DFT results

According to DFT-r2SCAN, hexagonal SrLa2Hg6 intermetallic in P6/mmm, hexagonal has a net spin moment of 0.00 μB per atom.

According to r2SCAN+rVV10, rhombohedral lanthanum copper rhodium oxide (La2CuRhO6) in R-3, rhombohedral has a net spin moment of 0.20 μB per atom.

At the DFT-PBE level, MgNb2O4 in Pnnm shows a net spin moment of 0.00 μB per atom.

At the DFT-r2SCAN level, hexagonal uranium nickel boride (UNi3B2) in P6/mmm, hexagonal (remark: the magnetic order is undecided) shows a net spin moment of 0.50 μB per atom.

At the DFT-r2SCAN level, EuSi(PO4)2 in C2/m (remark: the magnetic order is undecided) shows a net spin moment of 0.58 μB per atom.

According to DFT-r2SCAN, tetragonal cesium mercury fluoride (Cs2HgF4) in I4/mmm, tetragonal has a net spin moment of 0.00 μB per atom.

According to DFT-PBE, cubic titanium boride (TiB12) in Fm-3m, cubic has a net spin moment of 0.00 μB per atom.

At the DFT-r2SCAN level, orthorhombic bismuth tungsten oxide (Bi2WO6) in Aea2, orthorhombic shows a net spin moment of 0.00 μB per atom.

According to DFT-PBE, MnIrAl in I-4m2 has a net spin moment of 0.00 μB per atom.

At the DFT-r2SCAN level, Co2Ni2Be3Si3 in P-3m1 shows a net spin moment of 0.00 μB per atom.

At the DFT-r2SCAN level, hexagonal rubidium niobium technetium telluride (Rb2Nb3Tc3Te6) in P-6, hexagonal shows a net spin moment of 0.00 μB per atom.

At the DFT-r2SCAN level, monoclinic rubidium gold arsenide (Rb2Au7As4) in C2, monoclinic shows a net spin moment of 0.00 μB per atom.

According to DFT-r2SCAN, rhombohedral CdS2O6 in R-3, rhombohedral has a net spin moment of 0.00 μB per atom.

At the DFT-r2SCAN level, tetragonal lithium indium fluoride (LiInF4) in I41/a, tetragonal shows a net spin moment of 0.00 μB per atom.

According to r2SCAN+U+rVV10, trigonal vanadium oxide (VO) in P3m1, trigonal has a net spin moment of 0.00 μB per atom.

At the DFT-r2SCAN level, trigonal iron oxide (FeO2) in P-31m, trigonal shows a net spin moment of 0.00 μB per atom.

According to DFT-r2SCAN, LiYSe2 in I41/amd has a net spin moment of 0.00 μB per atom.

At the r2SCANh level, monoclinic hafnium zirconium oxide (HfZr2O6) in C2/m, monoclinic shows a net spin moment of 0.00 μB per atom.

According to DFT-r2SCAN, orthorhombic CaCO3 in Pnma, orthorhombic has a net spin moment of 0.00 μB per atom.

At the r2SCAN+U level, orthorhombic NiRuO2(OH)2 in Fdd2, orthorhombic shows a net spin moment of 0.00 μB per atom.

At the r2SCAN+rVV10 level, orthorhombic platinum tin sulfide (PtSnS) in Pca21, orthorhombic shows a net spin moment of 0.00 μB per atom.

According to r2SCAN+rVV10, orthorhombic zinc beryllium chromium nitride (ZnBe2CrN4) in Pmn21, orthorhombic has a net spin moment of 0.00 μB per atom.

At the r2SCAN+U level, triclinic rubidium copper cobalt fluoride (RbCuCoF7) in P-1, triclinic shows a net spin moment of 0.20 μB per atom.

At the DFT-r2SCAN level, EuCO3 in Pnma shows a net spin moment of 1.40 μB per atom.